{"formula": "SrCa8Pd6", "sg": "R-3", "xc": "HSE06 hybrid DFT", "near-Fermi-level density of states (DOS, window half-width ≈ 0.4 eV) [states/eV per atom]": 0.386}
{"formula": "Hf2ZrW3C6", "sg": "C2/m", "case": "neutral W vacancy (site 2 of 2), 24-atom cell", "xc": "r²SCAN+SOC", "near-Fermi-level density of states (DOS, window half-width ≈ 0.4 eV) [states/eV per atom]": 0.235}
{"formula": "Ta2Si", "sg": "I4/mcm", "case": "substitutional lead on the tantalum site (Pb_Ta), on 1 of 16 sublattice sites", "xc": "MS-PBEl", "near-Fermi-level density of states (DOS, window half-width ≈ 0.4 eV) [states/eV per atom]": 0.568}
{"formula": "Ta2TiMo5", "sg": "Fmmm", "xc": "HSE06 hybrid DFT", "near-Fermi-level density of states (DOS, window half-width ≈ 0.4 eV) [states/eV per atom]": 0.637}
{"formula": "NbSn3S8", "sg": "P3m1", "case": "substitutional bromine on the sulfur site (Br_S) (site 3 of 8), on 1 of 24 sublattice sites", "xc": "rVV10", "near-Fermi-level density of states (DOS, window half-width ≈ 0.4 eV) [states/eV per atom]": 0.334}
{"formula": "Be12Fe", "sg": "I4/mmm", "case": "substitutional titanium on the iron site (Ti_Fe), on 1 of 4 sublattice sites", "xc": "HISS", "near-Fermi-level density of states (DOS, window half-width ≈ 0.4 eV) [states/eV per atom]": 0.119, "electron spin polarization in an energy window around EF [%]": -6.72, "total spin magnetic moment of the cell [μB]": 7.435, "largest single-site spin moment (m_max) [μB]": 3.121}
{"formula": "La2AgCu3Al4", "sg": "P-4m2", "xc": "HSE06 hybrid DFT", "near-Fermi-level density of states (DOS, window half-width ≈ 0.4 eV) [states/eV per atom]": 0.531}
{"formula": "Pd9AuSn2", "sg": "P4/mmm", "xc": "LAK", "near-Fermi-level density of states (DOS, window half-width ≈ 0.4 eV) [states/eV per atom]": 0.694}
{"formula": "YTaGe", "sg": "I4/mmm", "case": "neutral Ge-on-Ta antisite, 30-atom cell", "xc": "WC", "near-Fermi-level density of states (DOS, window half-width ≈ 0.4 eV) [states/eV per atom]": 0.823}
{"formula": "Hf4Mn", "sg": "I4/m", "case": "neutral vacancy on the hafnium sublattice (V_Hf), 25 atoms/cell", "xc": "DFT (PBEsol)", "near-Fermi-level density of states (DOS, window half-width ≈ 0.4 eV) [states/eV per atom]": 0.994}
{"formula": "InTe", "sg": "Fm-3m", "case": "substitutional silver on the indium site (Ag_In), on 1 of 16 sublattice sites", "xc": "r2SCAN meta-GGA", "near-Fermi-level density of states (DOS, window half-width ≈ 0.4 eV) [states/eV per atom]": 0.393}
{"formula": "La4Pd3Ag", "sg": "Pmm2", "xc": "r2SCAN meta-GGA", "near-Fermi-level density of states (DOS, window half-width ≈ 0.4 eV) [states/eV per atom]": 0.812}
{"formula": "NbWS3Te", "sg": "Pm", "case": "neutral vacancy on the sulfur sublattice (V_S) (site 3 of 3), 36 atoms/cell", "xc": "HSE06+D3(BJ)", "near-Fermi-level density of states (DOS, window half-width ≈ 0.4 eV) [states/eV per atom]": 0.279}
{"formula": "PdAl2", "sg": "Fm-3m", "case": "substitutional iron on the palladium site (Fe_Pd), on 1 of 16 sublattice sites", "xc": "optB88-vdW", "near-Fermi-level density of states (DOS, window half-width ≈ 0.4 eV) [states/eV per atom]": 0.393}
{"formula": "Co4AgSe8", "sg": "I-4m2", "case": "neutral silver on the cobalt site (Ag_Co), 26 atoms/cell", "xc": "DFT-LDA", "near-Fermi-level density of states (DOS, window half-width ≈ 0.4 eV) [states/eV per atom]": 0.640}
{"formula": "V4GaS8", "sg": "F-43m", "xc": "WC", "near-Fermi-level density of states (DOS, window half-width ≈ 0.4 eV) [states/eV per atom]": 0.643}
{"formula": "Ti2Rh9Cu", "sg": "P4/mmm", "case": "neutral H interstitial, 48-atom cell", "xc": "DFT (PBEsol)", "near-Fermi-level density of states (DOS, window half-width ≈ 0.4 eV) [states/eV per atom]": 0.914}
{"formula": "Co6BSiGe", "sg": "P-6", "xc": "DFT-LDA", "near-Fermi-level density of states (DOS, window half-width ≈ 0.4 eV) [states/eV per atom]": 1.165, "electron spin polarization in an energy window around EF [%]": -32.46, "largest single-site spin moment (m_max) [μB]": 0.759, "MAE (positive for easy axis) [meV/atom]": -0.014, "MCA energy density (+ easy axis, − easy plane) [MJ/m³]": -0.227, "mL (most magnetic element) [μB]": 0.032}
{"formula": "FeAg3F7", "sg": "Cmmm", "case": "neutral F vacancy (4-fold site), 33-atom cell", "xc": "rMS-RPBEl", "remark": "not the ground state; doubtful: the average over energy may be far from the value at the Fermi level itself, and can even change the other way", "near-Fermi-level density of states (DOS, window half-width ≈ 0.4 eV) [states/eV per atom]": 0.349, "electron spin polarization in an energy window around EF [%]": 39.70}
{"formula": "Mg3AgCu2", "sg": "P4/mmm", "case": "neutral C interstitial, 24-atom cell", "xc": "r²SCAN+SOC", "near-Fermi-level density of states (DOS, window half-width ≈ 0.4 eV) [states/eV per atom]": 0.281}
{"formula": "La2CoPdC", "sg": "P4/mmm", "case": "neutral vacancy on the lanthanum sublattice (V_La), 30 atoms/cell", "xc": "SOGGA", "near-Fermi-level density of states (DOS, window half-width ≈ 0.4 eV) [states/eV per atom]": 0.570}
{"formula": "Ir3Cu", "sg": "P4/mmm", "xc": "DFT (PBEsol)", "near-Fermi-level density of states (DOS, window half-width ≈ 0.4 eV) [states/eV per atom]": 0.795}
{"formula": "Mg3Ga", "sg": "P-6m2", "xc": "r2SCAN meta-GGA", "remark": "doubtful", "near-Fermi-level density of states (DOS, window half-width ≈ 0.4 eV) [states/eV per atom]": 0.402}
{"formula": "LiFePb2O6", "sg": "R3", "xc": "LDA+SOC", "near-Fermi-level density of states (DOS, window half-width ≈ 0.4 eV) [states/eV per atom]": 0.325, "largest single-site spin moment (m_max) [μB]": 1.253, "maximum magnitude of the site-projected orbital moment [μB]": 0.010}
{"formula": "Pu2Pt", "sg": "Pnma", "xc": "PBEsol+SOC", "near-Fermi-level density of states (DOS, window half-width ≈ 0.4 eV) [states/eV per atom]": 3.114, "largest single-site spin moment (m_max) [μB]": 4.956, "maximum magnitude of the site-projected orbital moment [μB]": 2.429}
{"formula": "ZrTi7C4", "sg": "Pm", "case": "neutral vacancy on the carbon sublattice (V_C) (site 3 of 3), 36 atoms/cell", "xc": "DFT (PBEsol)", "near-Fermi-level density of states (DOS, window half-width ≈ 0.4 eV) [states/eV per atom]": 0.720}
{"formula": "Mg3La4Ge", "sg": "P4/mmm", "xc": "HSE06 hybrid DFT", "near-Fermi-level density of states (DOS, window half-width ≈ 0.4 eV) [states/eV per atom]": 0.710}
{"formula": "V4Cr5", "sg": "C2/m", "xc": "DFT (PBEsol)", "near-Fermi-level density of states (DOS, window half-width ≈ 0.4 eV) [states/eV per atom]": 0.782}
{"formula": "NiSn2", "sg": "Pnma", "xc": "HISS", "near-Fermi-level density of states (DOS, window half-width ≈ 0.4 eV) [states/eV per atom]": 0.376}
{"formula": "Rh5Ge7", "sg": "I4mm", "case": "As substituting for Ge (site 1 of 3), 1 in 21", "xc": "DFT (PBEsol)", "near-Fermi-level density of states (DOS, window half-width ≈ 0.4 eV) [states/eV per atom]": 0.378}
{"formula": "FeZn2", "sg": "I4_1/amd", "xc": "BEEF-vdW", "near-Fermi-level density of states (DOS, window half-width ≈ 0.4 eV) [states/eV per atom]": 0.592, "electron spin polarization in an energy window around EF [%]": -46.62, "largest single-site spin moment (m_max) [μB]": 2.259}
{"formula": "BaNiRuGe2", "sg": "I-4m2", "case": "neutral germanium on the nickel site (Ge_Ni), 25 atoms/cell", "xc": "r²SCAN+rVV10", "near-Fermi-level density of states (DOS, window half-width ≈ 0.4 eV) [states/eV per atom]": 0.505}